DFT results

Mg2Si3 (Pnnm, no. 58) by PET-OMat-S (machine-learned potential) (remark: without LO-TO splitting) => maximum zone-center phonon frequency (no LO-TO splitting) 390 cm⁻¹
Y2SbSe (P4/mmm) by MS-B86bl => volume per atom 27 Å³/atom
InGe2Sb (I-42d, no. 122) by PBEsol (remark: without LO-TO splitting) => maximum zone-center phonon frequency (no LO-TO splitting) 221 cm⁻¹
CuAcTeO6 (P312, no. 149), [11-20], [0001] shear strain component = +3.6% by r²SCAN (remark: without LO-TO splitting) => maximum zone-center phonon frequency (no LO-TO splitting) 714 cm⁻¹
ZnCuSrBa (R3m, no. 160) by r2SCAN+D3(BJ)-ATM => volume per atom 34 Å³/atom
Zn2HgCd3TeSe5 (Cm, no. 8) by PET-OMat-S (machine-learned potential) => VRH shear modulus G 17.58 GPa, Young's modulus (Voigt–Reuss–Hill average) 46.62 GPa, highest Gamma-point phonon wavenumber of the calculated cell 196.3 cm⁻¹, excess enthalpy over a mechanical mixture of Cm Cd3HgZn2Te6 and Cm Cd3HgZn2Se6 5.578 meV per atom, Poisson's ratio νH in the Hill approximation 0.326, polycrystalline P-wave velocity 3.455 km/s
Al2InP3 (I-4m2, no. 119) by r²SCAN => lattice parameter along the a axis 3.966 Å, lattice constant c 16.85 Å, density 3.280 g/cm³, mean NN distance 2.404 Å, minimum first-shell coordination distance d_min of P 2.377 Å, longest center-to-vertex distance in the P coordination polyhedron 2.528 Å
SbI3Br2Cl6 (P-1, no. 2), external pressure of 6 GPa by HSE06+D3(BJ) => computed direct gap Eg,dir 1.948 eV
Li2NaRbTe2 (P4mm, no. 99) by LDA => electron band mass 0.23 m_e
In5NP4 (I-4, no. 82) by PET-OMAD-S (machine-learned potential) => volume per atom 23 Å³/atom
Al6PdLu2 (P-3m1, no. 164) by optB88-vdW (remark: doubtful: the cell isn't fully relaxed) => volume per atom 19 Å³/atom
VMgO2 (C2/m, no. 12) by HSE06 => net spin moment 0.0 μ_B/atom